First-principles data

According to TASK on r²SCAN+rVV10 geometries, γ-InSe in space group R3m with Br on 2% of its Se sites, N(Br) = 3.4×10²⁰ cm⁻³ (bulk layered crystal, ordered array of neutral dopants, site bonded to 3 In in the upper half of its layer (along z), undoped r2SCAN+rVV10 lattice, site symmetry 3m, no SOC) (remark: the same calculation in HSE06 missed its lab check; another form is close in energy, and other methods may prefer it; the sampled k-points may miss some valleys) has an upward shift of the absorption onset energy (pristine host, same electron density, uniform neutralising background) of 0.739 eV, an electron optical effective mass (undoped host, same electron concentration, jellium background) of 0.361 m0 and an unscreened ω_p of the jellium-compensated pristine host at equal electron concentration of 1.14 eV.
According to RPBE at r²SCAN's lattice, the nitrogen interstitial (N(i)) in cubic GaAs (charge +1, Cs symmetry, local vibrational mode: the 2nd highest of 3) (remark: the structure may be metastable in r2SCAN) has a harmonic vibrational frequency (64-site supercell, single k-point) of 610 cm^-1.
According to rev-vdW-DF2, SiH3SiHSiH3 adsorbed on Ni/Si-terminated NiSi(111) precovered with 0.6 iPr-dad per nm² (1.54 nm² cell, iPr-dad: 1,4-diisopropyl-1,4-diazabutadiene) (remark: this method missed its lab check on clean surfaces) has a formation energy with SiH4(g) and H2(g) as reference states of -1.21 eV.
At the r2SCAN level, the aluminum–boron complex (Al(Ga)–B(Ga)) in wurtzite GaN in P6_3mc, #186 (charge +1, Cs symmetry, local vibrational mode: the 8th highest of 10 found about its light atoms, in a phonon gap) (remark: its lab check passed, but had no case like this; further local modes may be missing) shows a ν_harm of 409 cm^-1 and a harmonic LVM frequency for ¹⁰B instead of ¹¹B at the defect B site of 412 cm^-1.
At the optB88-vdW//rev-vdW-DF2 level, the reaction PF3* → PF2* + F* on Rh(100) (remark: not checked against measurements) shows a surface reaction energy ΔE, each adsorbate in its own cell of 0.11 eV.
According to HSE06-D3(BJ)//r²SCAN+rVV10, a neutral S atom on Ge's site in hydrogen-terminated Ge(110) surface (1.36 nm² slab cell) (remark: r2SCAN+rVV10 missed its lab check; includes a rearrangement of the surface) has an E_seg (layer 6 → top layer), negative if favorable of -1.15 eV, a subsurface segregation energy from layer 6 to layer 2, negative if favored of -0.57 eV and a segregation energy from the 6th to the 3rd atomic layer, negative if favorable of -0.24 eV.
At the HSE06 ΔSCF on r²SCAN+rVV10 geometries level, a surface Al atom (bonded to 5 O, and to Cl of the adsorbate; level with the adsorbate-free surface's top heavy atom) beside reacted SiMe3Cl (split into C3H9Si (on O) and Cl (on Al)) on clean (1-102) face of Al2O3 in the alpha phase (surface concentration Γ = 0.82 nm⁻²) (remark: its lab check passed, but had no case like this; its calibration, in a metal, may not carry over; other products may be lower) shows an Al 2p3/2 BE (vs. E_vac of the adsorbate-free surface, one-point calibration to experiment) of 79.03 eV.
According to r²SCAN on r²SCAN+rVV10 geometries, a surface O atom (bonded to Si, and to W of the adsorbate; 0.4 Å below the adsorbate-free surface's top heavy atom) beside the adsorbed product of the step O-WCl3(OH)* + H2O → O-WCl2(OH)2* + HCl (earlier: WCl5 binds at O-H and loses Cl as HCl, then H2O replaces the grafted group's Cl with OH, releasing HCl) on α-cristobalite SiO2(101) with 4.9 single silanols per nm² (coverage 0.61 per nm²) (remark: the product may have lower forms) has an initial-state Bader charge of O (no core hole) of -1.35 e and a Bader atomic charge q(O) in the core-hole final state, hole charge counted of -0.82 e.